First-principles data

Ti2Na2AgKO6 (C2, No. 5); PBEsol; hole effective mass (harmonic mean over directions): 2.012 m_0